DFT results

We ran r2SCAN meta-GGA on C15 EuRh₂ and found that its volume scaling exponent of the magnetic moment is 0.21 and its bulk modulus (K) is 136 GPa. We ran r2SCAN meta-GGA on SrPtSbO6 [P312] and found that its volume scaling exponent of the magnetic moment is 0.03 and its bulk modulus (K) is 92.9 GPa. We ran r2SCAN meta-GGA on LaCo₃Cu₂ [P6/mmm] and found that its volume scaling exponent of the magnetic moment is 0.73 and its bulk modulus (K) is 114 GPa. When V₅Pd₄Pt [P4/mmm] is calculated with r2SCAN meta-GGA, the volume scaling exponent of the magnetic moment is 4.02 and the bulk modulus (K) is 168 GPa. We ran r2SCAN meta-GGA on Co₃GaGe₂ [P6/mmm] and found that its volume scaling exponent of the magnetic moment is 4.99 and its bulk modulus (K) is 145 GPa. When Rb₂IrBr₂Cl₄ [I4/mmm] is calculated with r2SCAN+rVV10, the volume scaling exponent of the magnetic moment is 0.08 and the bulk modulus (K) is 20.3 GPa. When CrCo₆Al₅ [Cmmm] is calculated with r2SCAN meta-GGA, the volume scaling exponent of the magnetic moment is 1.99 and the bulk modulus (K) is 184 GPa. We ran r2SCAN meta-GGA on Sc₃Fe₂Si₄ [C2/m] and found that its volume scaling exponent of the magnetic moment is 2.77 and its bulk modulus (K) is 110 GPa. When Ba₆PdP₂ [C2/m] is calculated with r2SCAN+rVV10, the volume scaling exponent of the magnetic moment is -1.43 and the bulk modulus (K) is 13.0 GPa. When ScHf₃Mn₈ [Cm] is calculated with r2SCAN meta-GGA, the volume scaling exponent of the magnetic moment is 1.46 and the bulk modulus (K) is 77.8 GPa. We ran r2SCAN meta-GGA on La₆Zn₂N [P2₁/c] and found that its volume scaling exponent of the magnetic moment is 7.60 and its bulk modulus (K) is 32.4 GPa. When Ta5VSn2 [P-4m2] is calculated with r2SCAN meta-GGA, the volume scaling exponent of the magnetic moment is 3.63 and the bulk modulus (K) is 177 GPa.